DFT (r2SCAN) gives Mg substituting for Ga near the a-SiO2/a-InGaZnO4 interface (2.7 angstroms inside the InGaZnO4 (amorphous) from interface 1) (remark: one site in one model; a metastable level in HSE06; the glass itself may hold the carrier; involves a charge at which the stack's own anions bond to each other; the same calculation in HSE06 missed its lab check) a transition level above valence band of amorphous InGaZnO4 (+1/0) of 0.33 eV.